DFT results

Crystal, System, Method, Remark, Lowest temperature of the ALD window (scanned from 50 to 400 °C) [°C]
Ru(cod)(CO)3/purge/O2/purge/CH3OH/purge cycle for thermal ALD of Ru on Ru(0001), "doses: 10 Pa for 2 s then 100 Pa for 10 s then 100 Pa for 10 s, with 5 s purges, cod: 1,5-cyclooctadiene", a mean-field microkinetic model on r2SCAN+rVV10//rev-vdW-DF2 (worse than guessing on published processes), "this model missed its lab check; the model has no sink for the precursor's carbon, so any that stays limits growth; the window has gaps; near this end, may be a numerical spike", 175
"thermal ALD of molybdenum films on Mo(110) from MoF5, with HCOOH as the second reactant", "doses: 10 Pa for 2 s then 100 Pa for 10 s, with 5 s purges", a mean-field microkinetic model on r2SCAN+rVV10//rev-vdW-DF2 (worse than guessing on published processes), "this model missed its lab check; saturation is unsure, as dense layers rebuild the surface", 75
"thermal ALD of Rh on Rh(111) using sequential pulses of Rh(EtCp)(COD), O2 and H2", "doses: 10 Pa for 2 s then 100 Pa for 10 s then 100 Pa for 10 s, with 5 s purges, cod: 1,5-cyclooctadiene", a mean-field microkinetic model on optB88-vdW//rev-vdW-DF2 (worse than guessing on published processes), "this model missed its lab check; the model has no sink for the precursor's carbon, so any that stays limits growth; near this end, the cycles swing, perhaps falsely, and their mean is taken", 125